Simulation summary

Calculations on the elementary step HI_ad → H_ad + I_ad on the Ir(111) surface in the presence of 2.9 coadsorbed CH2CHCH2 per nm² (cell cross-section 1.03 nm^2) with harmonic transition-state theory on RPBE//rev-vdW-DF2 (remark: no saddle, as the path falls straight to the products) yield a log10 of the site-normalized backward rate constant in s⁻¹ at unit coverages, 300 °C of 2.8.
With harmonic transition-state theory on RPBE//rev-vdW-DF2, we obtain for the reaction Si2H6* → 2 SiH3* on Mo(110) precovered with 2.3 (Cp) per nm² (1.75 nm² cell) (remark: the path may rise further; only an estimate, as no saddle converged) a log10 of the site-normalized backward rate constant in s⁻¹ at unit coverages, 300 °C of -18.1.
Calculations on the reaction SiI3OCH(CH3)2* → SiI2OCH(CH3)2* + I* on Si/Ti-terminated C54-TiSi2(131) (axes a < b < c) with harmonic transition-state theory on optB88-vdW//rev-vdW-DF2 (remark: the same calculation in rev-vdW-DF2 missed its lab check on barriers; it probably has a faster way to split) yield a log10 of the site-normalized backward rate constant in s⁻¹ at unit coverages, 300 °C of 1.1 and a log10 of the fraction of gas-phase collisions with the surface that lead to reaction at 300 °C of 0.0.
With harmonic transition-state theory on RPBE//rev-vdW-DF2, we obtain for the reaction CH3OH* → CH2OH* + H* on Ru(10-15) precovered with 2.4 Me-amd per nm² (1.69 nm² cell, Me-amd: N,N'-dimethylacetamidinate) a log10 of the site-normalized backward rate constant in s⁻¹ at unit coverages, 300 °C of 6.6.
Calculations on the reaction Rh(CH2CHCH2)(CO)2* + O* → Rh(CO)2* + CH2CHCH2O* on the Rh(111) surface with harmonic transition-state theory on rev-vdW-DF2 (remark: this method missed its lab check on barriers; a ligand is bound by another atom than usual; the saddle is only one stage's, and another may be higher; DFT didn't follow the whole path) yield a log10 of the site-normalized backward rate constant in s⁻¹ at unit coverages, 300 °C of 4.6.
Calculations on the reaction Si2H6* + I* → SiH3SiH2* + HI* on Si-terminated Mo3Si(110) precovered with 5.9 I per nm² (1.35 nm² cell) with harmonic transition-state theory on rev-vdW-DF2 (remark: this method missed its lab check on clean surfaces' barriers; the barrier may be too high, as the path starts above the reactants' lowest state; the layer rearranges into a higher form than its reference, and a lower one may exist) yield a log10 of the site-normalized backward rate constant in s⁻¹ at unit coverages, 300 °C of 1.6.
With harmonic transition-state theory on RPBE//rev-vdW-DF2, we obtain for the elementary step Si2H6* → 2 SiH3* on a NiSi(111) slab exposing both Ni and Si and precovered with 8.6 CO/nm² (cell cross-section 1.16 nm^2) (remark: the surface itself rearranges; the layer rearranges into a higher form than its reference, and a lower one may exist; the saddle has no imaginary mode on a rigid slab; DFT didn't follow the whole path) a log10 of the site-normalized backward rate constant in s⁻¹ at unit coverages, 300 °C of -15.0.
Calculations on the reaction SiCl2I* → SiCl2* + I* on Mo/Si-terminated tetragonal MoSi2(110) with harmonic transition-state theory on r2SCAN+rVV10//rev-vdW-DF2 (remark: the same calculation in rev-vdW-DF2 missed its lab check on barriers) yield a log10 of the site-normalized backward rate constant in s⁻¹ at unit coverages, 300 °C of 10.7.